- 3C-SiC in F-43m: DFT (PBEsol) ΔE relative to R3m 1.01 meV atom⁻¹